formula; space group; lab value; method; result
PuSr2O5; C2/c; -; r2SCAN shifted to the HSE06 gap; "refractive index at long wavelengths 1.99; electronic permittivity 3.95; refractive index at 589 nm 2.05; birefringence at long wavelengths 0.100; birefringence at 589 nm 0.078; Abbe number 20"
C8H11BF4N6O2; P-1; -; r2SCAN+rVV10 shifted to the HSE06 gap; "refractive index at long wavelengths 1.70; electronic permittivity 2.89; refractive index at 589 nm 1.74; birefringence at long wavelengths 0.453; birefringence at 589 nm 0.511; Abbe number 23"
Al2CaTe4; P4/nbm; -; r2SCAN+rVV10 shifted to the HSE06 gap; "refractive index at long wavelengths 2.72; electronic permittivity 7.40; refractive index at 589 nm 2.99; birefringence at long wavelengths 0.205; birefringence at 589 nm 0.280; onset of direct absorption at 1 per μm 2.82 eV"
Tutton salt Tl2Ni(SO4)2·6H2O; -; refractive index 1.6024 (Tutton's salt, at 589 nm, least principal value), size of the birefringence 0.02 (monoclinic Tutton's salt, single crystal, at 589 nm); r2SCAN+U shifted to the HSE06 gap; "refractive index at long wavelengths 1.64; electronic permittivity 2.70; refractive index at 589 nm 1.66; birefringence at long wavelengths 0.011; birefringence at 589 nm 0.012; Abbe number 49"